Computed values

With HSE06 ΔSCF on r2SCAN geometries, we obtain for the O–Al complex (O_i–Al_Y) in cubic Y2O3 [Ia-3] (charge 0, on the Y site with 6 O at 2.25 to 2.33 Å, atom: Y with 7 O at 2.23 to 2.46 Å, 2.5 Å from the defect) (remark: such values missed their lab check, which had only other elements) an Y 3d core-level shift relative to the same site in the perfect crystal of -0.06 eV and an Y 3d core-level shift with respect to the site-averaged pristine bulk value of -0.08 eV.

Calculations on the Y–Sc complex (Y_Hf–Sc_Hf) in ZrHfO4 [Pc] (polar orthorhombic phase, Hf and Zr in alternate (001) planes, charge 0, atom: Y with 7 O at 2.16 to 2.35 Å, part of the defect) with r2SCAN ΔSCF (remark: such values missed their lab check, which had only other elements) yield an Y 3d core-level shift with respect to Y_Hf in the -1 charge state of -0.04 eV, an Y 3d initial-state CLS vs. Y_Hf (q = -1) of -0.05 eV and a final-state screening term in ΔEB(Y 3d) relative to Y_Hf(q = -1) of 0.01 eV.

Calculations on the vacancy–Y complex (V_O–Y_Al) in α-Al2O3 [R-3c] (charge +2, atom: Y with 8 O at 2.08 to 3.03 Å, part of the defect) with PBEsol ΔSCF on r2SCAN geometries (remark: such values missed their lab check, which had only other elements) yield an Y 3d core-level shift with respect to Y_Al in the 0 charge state of 2.02 eV.

Calculations on the Y–C complex (Y_Zr–C_O) in monoclinic ZrO2 [P21/c] (charge -1, on the O site with 4 Zr at 2.15 to 2.27 Å, atom: Y with 6 O at 2.19 to 2.37 Å and 1 C at 2.44 Å, part of the defect) with PBEsol ΔSCF on r2SCAN geometries (remark: such values missed their lab check, which had only other elements) yield an Y 3d core-level shift with respect to Y_Zr in the -1 charge state of 0.02 eV.